Computed values

At the DFT-HSE06 level, Hg_Ga in niobium gallium carbide MAX phase (1 in every 8 substituted) shows a density of states within about 0.4 eV of the Fermi level of 0.322 states/eV per atom.
At the OFR2 level, Co_Zn (12-fold site) in cubic Hf₃NZn₃ [Fd-3m, no. 227] (1 in every 12 substituted) shows a density of states within about 0.4 eV of the Fermi level of 0.568 states/eV per atom.
According to DFT-PBEsol, a vanadium dopant on an Al site (11-fold site) in trigonal Al₃Cu₂ [P-3m1, no. 164] (1 in every 18 substituted) has a density of states within about 0.4 eV of the Fermi level of 0.325 states/eV per atom, a spin polarisation near the Fermi level of 1.93 %, a net spin moment of the cell of 1.955 μB and a largest spin moment on one atom of 1.669 μB.
According to DFT-HSE06, In_Au⁰ (site 4 of 5) in triclinic Au₅In₆Sb₄ [P1, no. 1] (30-site supercell) has a density of states within about 0.4 eV of the Fermi level of 0.315 states/eV per atom.
At the DFT-HSE06 level, V_C⁰ in hexagonal CInNbTa [P-6m2, no. 187] (32-site supercell) shows a density of states within about 0.4 eV of the Fermi level of 0.335 states/eV per atom.
At the DFT-HSE06 level, a neutral Ag vacancy (site 1 of 2) in PdAg3 [Pmmn] (32-atom cell) shows a density of states within about 0.4 eV of the Fermi level of 0.210 states/eV per atom.
According to DFT-PBEsol, Ga_Pd⁰ in rhombohedral CaGa₄Pd₂Ru [R-3m, no. 166] (32-site supercell) has a density of states within about 0.4 eV of the Fermi level of 0.372 states/eV per atom.
At the N12-SX level, Sr2Al3Sn [R-3m] shows a density of states within about 0.4 eV of the Fermi level of 0.337 states/eV per atom.